{"formula": "Ce", "sg": "Fm3̄m", "case": "neutral cerium vacancy, vs. pure elements, 27 atoms/cell", "xc": "PET-OMat-S (machine-learned potential)", "defect formation energy [eV]": 1.61}
{"formula": "MoAs", "sg": "P63/mmc", "case": "neutral N interstitial, 32-atom cell, Mo-rich", "xc": "DFT-PBEsol", "remark": "doubtful", "defect formation energy [eV]": 1.71}
{"formula": "aluminum gallium phosphide AlGaP₂", "sg": "P4̄m2", "case": "neutral interstitial hydrogen atom, vs. pure elements, 32 atoms/cell", "xc": "DFT (LDA)", "remark": "doubtful: it includes the strain energy of another functional's geometry", "defect formation energy [eV]": 1.53}
{"formula": "hafnium niobium titanium silicide HfNb₂TiSi₄", "sg": "R3m", "case": "neutral vacant niobium site (site 1 of 2), vs. pure elements, 32 atoms/cell", "xc": "DFT-PBEsol", "defect formation energy [eV]": 1.89}
{"formula": "GaAlNAs", "sg": "P3m1", "case": "neutral aluminum-on-gallium antisite, vs. pure elements, 36 atoms/cell", "xc": "PET-OMAD-S (machine-learned potential)", "defect formation energy [eV]": -1.08}
{"formula": "In₄GaAs₂Sb₃", "sg": "Cm", "case": "neutral gallium-on-antimony antisite (site 3 of 3), vs. pure elements, 30 atoms/cell", "xc": "vdW-DF-cx", "remark": "doubtful: it includes the strain energy of another functional's geometry", "defect formation energy [eV]": 1.04}
{"formula": "B2NP", "sg": "Cm", "case": "neutral B vacancy (site 2 of 6), 24-atom cell, from the pure elements", "xc": "DFT-PBEsol", "defect formation energy [eV]": 1.87}
{"formula": "AlGaB₄N₆", "sg": "Pm", "case": "neutral interstitial fluorine atom, vs. pure elements, 24 atoms/cell", "xc": "MS2", "remark": "doubtful: it includes the strain energy of another functional's geometry", "defect formation energy [eV]": 3.08}
{"formula": "indium gallium nitride InGa₅N₆", "sg": "P3m1", "case": "neutral vacant gallium site (site 2 of 5), vs. pure elements, 36 atoms/cell", "xc": "PET-OMat-S (machine-learned potential)", "defect formation energy [eV]": 6.76}
{"formula": "hafnium sulfide HfS₂", "case": "neutral vacant sulfur site in a sheet, supercell size: 36 atoms, chemical potential limit: Hf-rich", "xc": "DFT-PBE", "defect formation energy [eV]": 0.96}
{"formula": "M'-YTaO4", "sg": "P2/c", "case": "neutral Y vacancy, 24-atom cell, from the pure elements", "xc": "DFT-r2SCAN", "remark": "doubtful: it includes the strain energy of another functional's geometry", "defect formation energy [eV]": 15.46}
{"formula": "magnesium mercury iodide MgHgI₄", "sg": "P2₁/m", "case": "neutral vacant magnesium site, vs. pure elements, 24 atoms/cell", "xc": "PBE+D3", "remark": "doubtful: it includes the strain energy of another functional's geometry", "defect formation energy [eV]": 4.30}